Calculated properties

When H_i in a-In-Zn-O (In:Zn = 1:3) (simulation cell of 153 atoms, sample ID 7) is calculated with HISS (remark: a learned potential made the glass; not checked against measurements), the conduction band minimum minus the (+1/-1) transition level from the lowest formation energy over sites in each charge state (only the hydride included for -1) is -0.91 eV and the Ec − E(+1/-1), lowest-energy site for each charge state is -0.71 eV.

When amorphous indium gallium zinc oxide (In:Ga:Zn = 1:2:1 in atomic ratio) with interstitial hydrogen (mean of the values at the individual sites) is calculated with HSE06 (relaxed in HSE06) (remark: a learned potential made the glass; not checked against measurements; the RPA puts such levels lower in energy; some of its traps are shallow in r2SCAN, and may ionise in a larger cell), the (+1/-1) transition level below the conduction band is -0.47 eV and the thermodynamic transition level ε(+1/-1) measured downwards from the CBM, after any downhill hop in each charge state is -0.48 eV.